{"formula": "AgMgInSe₃", "sg": "P4̄", "xc": "r²SCAN+rVV10", "formation energy [eV per atom]": -0.81}
{"formula": "LaRuSi₂", "sg": "P2₁/m", "xc": "r2SCAN", "formation energy [eV per atom]": -0.88}